Calculated properties

We ran rev-vdW-DF2 on an ordered monolayer of the thiol C11H22S (R-SH → RS* + ½ H2, R = undec-10-enyl) on clean rhodium (111) surface (remark: this kind of calculation missed its lab check) and found that its most stable coverage by energy per molecule (among 4.02, 4.6 and 5.36) is 4.02 molecules/nm².

We ran r²SCAN+rVV10 on rev-vdW-DF2 geometries on an ordered monolayer of the alkene C10H20 (Si-H* + R-CH=CH2 → Si-CH2CH2R*, R = octyl) on H-passivated Si(110) surface with one H per top-layer Si (remark: this kind of calculation missed its lab check) and found that its packing density with the lower energy per molecule (3.19 vs. 4.79) is 3.19 molecules/nm².

When an ordered monolayer of the amine C18H39N (R-NH2 → RNH2*, R = octadecyl) on clean gold (111) surface is calculated with rev-vdW-DF2 (remark: this kind of calculation missed its lab check; without the herringbone reconstruction; at one density or more, not every molecule is bonded to the surface), the most stable coverage by energy per molecule (among 3.92, 4.58 and 5.49) is 5.49 molecules/nm².

We ran BEEF-vdW on rev-vdW-DF2 geometries on an ordered monolayer of the carboxylic acid C7H6O2 (R-COOH → RCOO* + ½ H2, R = phenyl) on clean tungsten (110) surface (remark: this kind of calculation missed its lab check; at one density or more, a carboxylate has bent over, and binds through its carbon too; at one density or more, a ring has leant over, and binds through its carbons) and found that its most stable coverage by energy per molecule (among 3.54, 4.04 and 4.72) is 4.72 molecules/nm².

We ran rev-vdW-DF2 on an ordered monolayer of the carboxylic acid C13H26O2 (R-COOH → RCOO* + ½ H2, R = dodecyl) on bare Re(0001) (remark: this kind of calculation missed its lab check) and found that its most stable coverage by energy per molecule (among 3.81, 4.36 and 5.08) is 3.81 molecules/nm².

When an ordered monolayer of the phosphonic acid C12H24F3O3P (R-PO(OH)2 → RPO3H* + H*, R = 12,12,12-trifluorododecyl, H* on a surface anion) on clean rutile TiO2(110) is calculated with BEEF-vdW on rev-vdW-DF2 geometries (remark: this kind of calculation missed its lab check; sensitive to the slab's thickness; at one density or more, not every molecule is bonded to the surface; at one density or more, protons moved, so the layer isn't quite the equation's product), the most stable coverage by energy per molecule (among 2.61, 3.49 and 3.92) is 2.61 molecules/nm².

When an ordered monolayer of the carboxylic acid C3H6O2 (R-COOH → RCOO* + H*, R = ethyl, H* on a surface anion) on bare (10-10)-oriented GaN surface is calculated with optB88-vdW on rev-vdW-DF2 geometries (remark: this kind of calculation missed its lab check), the most stable coverage by energy per molecule (among 2.43, 3.04 and 4.06) is 3.04 molecules/nm².

We ran BEEF-vdW on rev-vdW-DF2 geometries on an ordered monolayer of the sulfonic acid C8H18O3S (R-SO3H → RSO3* + ½ H2, R = octyl) on clean aluminum (111) surface (remark: this kind of calculation missed its lab check) and found that its most stable coverage by energy per molecule (among 3.63, 4.15 and 4.84) is 3.63 molecules/nm².

We ran optB88-vdW on rev-vdW-DF2 geometries on an ordered monolayer of the carboxylic acid C5H10O2 (R-COOH → RCOO* + H*, R = butyl, H* on a surface anion) on bare MgO(100) (remark: this kind of calculation missed its lab check) and found that its most stable coverage by energy per molecule (among 3.25, 3.79 and 4.55) is 4.55 molecules/nm².

When an ordered monolayer of the amine C10H6F17N (R-NH2 → RNH2*, R = 1H,1H,2H,2H-perfluorodecyl) on clean rutile GeO2(110) is calculated with r²SCAN+rVV10 on rev-vdW-DF2 geometries (remark: this kind of calculation missed its lab check; sensitive to the slab's thickness), the most stable coverage by energy per molecule (among 2.24, 2.8 and 3.74) is 2.24 molecules/nm².

We ran r²SCAN+rVV10 on rev-vdW-DF2 geometries on an ordered monolayer of the thiol C8H18S (R-SH → RS* + ½ H2, R = octyl) on clean copper (110) surface (remark: this kind of calculation missed its lab check; without the metal adatoms that real thiolates bind) and found that its most stable coverage by energy per molecule (among 3.72, 4.46 and 5.58) is 4.46 molecules/nm².

We ran rev-vdW-DF2 on an ordered monolayer of the phosphonic acid C10H6F17O3P (R-PO(OH)2 → RPO3* + H2, R = 1H,1H,2H,2H-perfluorodecyl) on bare Ag(111) (remark: this kind of calculation missed its lab check) and found that its most stable coverage by energy per molecule (among 2.32, 2.78 and 3.47) is 3.47 molecules/nm².